DFT results

At the ωB97M-V/C-PCM//B3LYP-D4 level, HF-induced splitting of Si(OH)F2-OSiH3 (SiO2 model cluster) at its Si–O bond under aqueous conditions (1 M etchant, 3 more waters treated explicitly, associative channel) (remark: this method missed its lab check; the change with temperature is unreliable) shows a log₁₀(k_TST/s⁻¹) per bond (80 °C, [etchant] = 1 M) of 5.2.